ScCu$_4$In (No. 216), +1.6% uniaxial strain along [001] by DFT-PBEsol → volume 14.2 A^3/atom
Sc$_2$Zr$_2$BiSb (No. 107) by r2SCAN+rVV10 → volume 23.4 A^3/atom